MgTaAu2 (space group I4/mmm, No. 139) | PBEsol | Poisson's ratio (Hill average): 0.379 | Drude plasma energy (in the basal plane): 4.883 eV | Drude plasma energy (along c): 4.895 eV | resistivity times mean free path, ρλ (in the basal plane): 11.50 10⁻¹⁶ Ω m² | resistivity times mean free path, ρλ (along c): 11.41 10⁻¹⁶ Ω m²
ZrPtS3Te (space group P3m1, No. 156) | HSE06 (remark: doubtful: it includes the strain energy of another functional's geometry) | energy of formation: -0.88 eV/atom